Computed values

We ran r2SCAN shifted to the HSE06 gap on SrCaNBr (space group R3m) and found that its RI at 589 nm (polarization ⊥ c) is 2.19 and its c-axis refractive index at 589 nm is 2.22.